First-principles data

Crystal; Space group; Method; Remark; Formation energy per atom [eV atom⁻¹]; measured
Ag2O3; No. 43; GGA-PBEsol; doubtful: two programs disagree under PBEsol; -0.04; formation enthalpy 33.89 kJ/mol, or 0.07025 eV/atom
ordered Cs0.25K0.75Cl; No. 65; MACE-MPA-0 (machine-learned potential); -; -2.04; -